Simulation summary

formula; space group; method; remark; formation energy per atom [eV atom⁻¹]
Bi3AsSe3; P21/m, No. 11; PBEsol; -; -0.22
HfTa6Mo2; C2/m, No. 12; PBEsol; -; -0.07
Ag2HgGeSe4; I-42m, No. 121; HSE06; doubtful: it includes the strain energy of another functional's geometry; -0.30
Ti2NbC2N; I4mm; PBEsol; -; -1.16
Ti6VFe2Pt3N3; C2/m; MACE-MPA-0 (machine-learned potential); -; -1.04
Ba2Sr2Zn; I4/mmm, No. 139; PBEsol; -; -0.06
FeCoPd4; P4/mmm, No. 123; GAM; doubtful: it includes the strain energy of another functional's geometry; -0.05
Na5CuN2; I4/mmm; vdW-DF-cx; doubtful: it includes the strain energy of another functional's geometry; 0.05
Zr4Ta2C5; C2/m; BEEF-vdW; -; -0.85
Pt2PdB; Cmcm, No. 63; TM; doubtful: it includes the strain energy of another functional's geometry; -0.21
Ba3NbSn2O9; P-3m1; PBEsol; -; -2.53
Ti6CBi2; I4/mmm, No. 139; PBEsol; -; -0.35